Calculated properties

Ga4Pd5La2 in #69 by r2SCAN => enthalpy of formation -0.8 eV/atom
AgCs5Br4 in #139 by r²SCAN+rVV10 => DOS effective mass md* of the conduction band 1.3 m_e, effective conduction band density of states (300 K) 3.8e+19 cm⁻³, splitting between the lowest and second-lowest conduction bands 0.77 eV, hole effective mass 0.73 m_e, density of states effective mass of holes 1.9 m_e, Nv at room temperature 6.8e+19 cm⁻³